| crystal | space group | system | theory | volume [Å³ per atom] |
|---|---|---|---|---|
| W2GaAlLu2O12 | P-3 | - | DFT-r2SCAN | 11 |
| Au3AsTe4 | I-42m | +0.75% biaxial strain in the (001) plane | DFT-HSE06 | 31 |
| Ni2LaSbC | Cmcm | - | DFT-HSE06 | 17 |
| Sr2Cd4AlInSi2 | C2 | at 1.5 GPa | PET-OMAD-S (machine-learned potential) | 23 |